First-principles data

Within DFT-r2SCAN, an O vacancy with added 2 H near the interface of orthorhombic Hf0.5Zr0.5O2(100) on amorphous SiO2 (0.6 Å into the amorphous SiO2 from interface 1) (remark: one site in one model; not checked against measurements) is found to have a binding energy (positive if bound) relative to 2 free H atoms (charge +1 before and after) of 5.19 eV, a binding energy (positive if bound) relative to 2 free H atoms (charge 0 before and after) of 5.00 eV and a binding energy (positive if bound) relative to 2 free H atoms (Fermi level at the CBM of orthorhombic Hf0.5Zr0.5O2) of 5.00 eV. Within HISS, an S vacancy with 2 H atoms added near the interface between amorphous HfO$_2$ and monolayer MoS$_2$ (defect depth 1.5 Å from interface 1, host monolayer MoS$_2$) (remark: one site in one model; the passivant doesn't stay bonded at the defect; its depth differs with its charge; not checked against measurements) is found to have a binding energy (positive if bound) relative to 2 free H atoms (Fermi level at the VBM of monolayer MoS2) of 9.39 eV. V_O with 2 added H near the a-HfO$_2$/a-SiO$_2$ interface (within non-crystalline HfO$_2$, 1.2 Å from interface no. 1) was studied in HISS (remark: one site in one model; a nearby site is lower; a lower state of another sort isn't counted; a lower structure may be missing; the passivant doesn't stay bonded at the defect; not checked against measurements), where its binding energy (positive if bound) relative to 2 free H atoms (Fermi level at the VBM of amorphous HfO2) equals 11.64 eV and its binding energy (positive if bound) relative to 2 free H atoms (Fermi level at mid-gap of amorphous HfO2) equals 5.29 eV. the Ga vacancy plus 2 H near the interface of Al$_2$O$_3$ on GaN(0001) (depth 0.8 Å in the GaN, Ga-polar (0001) face against Al$_2$O$_3$, interface 1) was studied in HISS (remark: one site in one model; a broken-symmetry spin state; not checked against measurements), where its binding energy (positive if bound) relative to 2 free H atoms (charge 0 before and after) equals 9.65 eV. V_Al with 2 added H near the a-Al$_2$O$_3$/a-InGaZnO$_4$ interface (within non-crystalline Al$_2$O$_3$, 1.8 Å from interface no. 1) was studied in HISS (remark: one site in one model; not checked against measurements), where its binding energy (positive if bound) relative to 2 free H atoms (charge 0 before and after) equals 10.53 eV, its binding energy (positive if bound) relative to 2 free H atoms (charge -1 before and after) equals 10.53 eV, its binding energy (positive if bound) relative to 2 free H atoms (Fermi level at the VBM of amorphous InGaZnO4) equals 11.66 eV and its binding energy (positive if bound) relative to 2 free H atoms (Fermi level at mid-gap of amorphous InGaZnO4) equals 10.53 eV. Within DFT-HSE06, the V_O + 2H defect close to the β-Ga$_2$O$_3$($\bar{2}$01)/amorphous Al$_2$O$_3$ interface (3.3 Å deep, β-Ga$_2$O$_3$ side of interface 1) (remark: one site in one model; not checked against measurements) is found to have a binding energy (positive if bound) relative to 2 free H atoms (charge +1 before and after) of 3.57 eV, a binding energy (positive if bound) relative to 2 free H atoms (charge 0 before and after) of 3.90 eV and a binding energy (positive if bound) relative to 2 free H atoms (Fermi level at the CBM of β-Ga2O3) of 3.90 eV.